Calculated properties

Crystal & Space group & Case & Functional & Remark & Result \\
\hline
trigonal MnSeF & P3m1, #156 & two-dimensional structure, 1-layer slab & r2SCAN+rVV10 & - & energy of cleavage 0.29 J/m² \\
monoclinic Cs6GaBAs4 & C2, #5 & - & PBEsol+D3(BJ) & - & enthalpy of formation -0.51 eV/atom \\
monoclinic InGa7P2As6 & Cm, #8 & Bi on the As site (site 3 of 6), substitution level 1/12 & HSE06 & - & lattice parameter a 4.031 Å; unit cell dimension b 6.988 Å; cell length c 13.90 Å; doped-site bond distance d_avg, averaged over the 4 nearest neighbours 2.644 Å; lattice volume change on a per-atom basis 2.135 % \\
hexagonal Mg3Y3CuGe2 & P-62m, #189 & neutral interstitial H, simulation box of 27 atoms & rev-vdW-DF2 & - & DOS near EF (about ±0.4 eV) 0.421 states/eV per atom \\
tetragonal CaPtIn5 & P4/mmm, #123 & Ge on the In site (11-fold site), substitution level 1/20 & MACE-MPA-0 (machine-learned potential) & - & ΔE_sub 0.33 eV \\
YF3 & P-3c1 & (0001) surface, 3.5 Å film & r2SCAN+SOC & - & surface energy γ 0.59 J/m² \\
trigonal Sc3In3Al2N8 & P3m1, #156 & Zn on the Al site (site 2 of 2), substitution level 1/4 & HSE06 & - & calculated width of the largest electronic gap close to EF 1.697 eV; calculated HOMO-LUMO gap 0.186 eV; net spin magnetic moment per cell 1 Bohr magnetons; maximum local spin moment 0.351 Bohr magnetons \\
orthorhombic Li2FeBr4 & Cmmm, #65 & neutral missing Br atom (4-fold site), simulation box of 28 atoms & HISS & - & calculated HOMO-LUMO gap 0.128 eV; net spin magnetic moment per cell 15 Bohr magnetons; maximum local spin moment 3.640 Bohr magnetons \\
Cs2SrPb2Se4 & C2/m & neutral Se vacancy (7-fold site), 27-atom cell, from the pure elements & PBEsol & - & energy of formation 2.37 eV \\
Hf6NiSi2 & P-62m & - & HSE06 & - & DOS near EF (about ±0.4 eV) 0.591 states/eV per atom \\
monoclinic MgZn4Se4Te & Cm, #8 & - & r2SCAN+D3(BJ) & doubtful & mh* (harmonic average over directions) 0.347 mₑ \\
cubic Rb2NaAsF6 & Fm-3m, #225 & neutral Na-on-Rb antisite defect, 40-atom cell, μi = μi(pure element) & r2SCAN & doubtful: it includes the strain energy of another functional's geometry & energy of formation 0.55 eV \\
monoclinic CdZn7S8 & Pm, #6 & In on the Zn site (site 4 of 7), substitution level 1/14 & r2SCAN+SOC & doubtful: it includes the strain energy of another functional's geometry & ΔE_sub 1.97 eV \\
orthorhombic V5Ru6Zn & Cmmm, #65 & (010) face, 18.9 Å slab & SG4 & - & electron work function 4.76 eV \\
PbInGaO4 & Imma & - & LDA & doubtful: it includes the strain energy of another functional's geometry & enthalpy of formation -1.76 eV/atom \\
monoclinic ZrTiTe4 & P2/m, #10 & Bi on the Zr site, substitution level 1/4 & HSE06 & - & DOS near EF (about ±0.4 eV) 0.194 states/eV per atom \\
monoclinic SrLaCuTe3 & P21/m, #11 & (010) face, 8.7 Å slab & PBEsol & - & surface energy γ 0.56 J/m² \\
tetragonal Y2BiO2 & I4/mmm, #139 & - & rVV10 & - & DOS near EF (about ±0.4 eV) 0.128 states/eV per atom \\
rhombohedral BaAu3Si & R3m, #160 & - & PET-OMAD-S (machine-learned potential) & doubtful: the cell is unstable against strain in DFT & C11 110.3 GPa; C12 104.8 GPa; C13 54.19 GPa; C33 90.60 GPa; C44 2.49 GPa \\
tetragonal PuOs2Si2 & I4/mmm, #139 & (100) face, 4.1 Å slab & PBEsol & - & average nearest-neighbor distance 2.481 Å; slab thickness between the outermost nuclei 2.806 Å; shortest interatomic distance 2.424 Å \\
VAu8 & I4/mmm & (001) surface, 4.0 Å film & PBEsol & not the ground state & DOS near EF (about ±0.2 eV) 0.809 states/eV per atom; maximum local spin moment 2.408 Bohr magnetons \\
triclinic TiSn4S9Se & P1, #1 & neutral missing S atom (site 5 of 9), 30-atom cell, μi = μi(pure element) & optB86b-vdW & doubtful: it includes the strain energy of another functional's geometry & energy of formation 1.72 eV \\
Li2NiO3 & C2/m & Cu substituting for Ni, 1 in 8 & r2SCAN+rVV10 & - & net spin magnetic moment per cell 1 Bohr magnetons; maximum local spin moment 0.475 Bohr magnetons \\
trigonal Mo3VSeTe7 & P3m1, #156 & Sb on the Te site (site 6 of 7), substitution level 1/21 & r2SCAN & - & calculated HOMO-LUMO gap 0.000 eV \\
tetragonal TiTaSn & I4/mmm, #139 & (001) face, 21.9 Å slab & rVV10 & - & electron work function 4.26 eV \\
rhombohedral CuAlF6 & R-3, #148 & neutral missing Al atom, simulation box of 32 atoms & r2SCAN+D3(BJ) & - & net spin magnetic moment per cell 5 Bohr magnetons; maximum local spin moment 1.207 Bohr magnetons \\
hexagonal LaAuSi & P63/mmc, #194 & - & HSE06 & - & C33 111.7 GPa; C44 45.61 GPa; Poisson's ratio (Hill) 0.278 \\
monoclinic LiSbS & P21/m, #11 & (010) face, 10.9 Å slab & HSE06 & doubtful: it includes the strain energy of another functional's geometry & surface energy γ 0.48 J/m² \\
cubic AuCu7 & Fm-3m, #225 & - & r2SCAN & - & DOS near EF (about ±0.4 eV) 0.302 states/eV per atom \\
orthorhombic Ca2VO3 & Immm, #71 & neutral missing O atom (site 2 of 2), 36-atom cell, μi = μi(pure element) & r2SCAN+D3(BJ) & doubtful: it includes the strain energy of another functional's geometry & energy of formation 6.70 eV \\
hexagonal TaNiGa & P-62m, #189 & (10-10) face, 16.3 Å slab & HISS & - & DOS near EF (about ±0.2 eV) 0.495 states/eV per atom \\
Ba3SrPd4Te4 & C2 & - & r2SCAN & - & ΔH_mix relative to BaPdTe (I41md) and SrPdTe (I41md) 4.787 meV/atom \\